| crystal | symmetry | system | theory | result |
|---|---|---|---|---|
| delta-NbNi3 | - | +2% axial strain along [010] at fixed cross-section | DFT-r2SCAN | electronic density of states near the Fermi level (within about 0.2 eV) 0.652 states/eV per atom; ΔE vs. the undeformed cell 5.585 meV/atom; σ_uniaxial (tensile > 0) 7.139 GPa |
| CuPd | P-6m2 | - | SCAN+rVV10 | electronic density of states near the Fermi level (within about 0.2 eV) 0.448 states/eV per atom; mean magnitude of the group velocity on the Fermi surface 6.553 10⁵ m/s |